When Rb2HfS3 (P63/mcm) is calculated with r2SCAN+rVV10 (remark: the crystal is unstable), the reaction energy for loss of sulfur as a solid is 2.52 eV per atom. We ran rev-vdW-DF2 on Na2TiS3 (C2/m) and found that its reaction energy for loss of sulfur as a solid is 1.22 eV per atom and its mass of sulfur liberated in step 1 relative to initial sample mass is 5.6 %.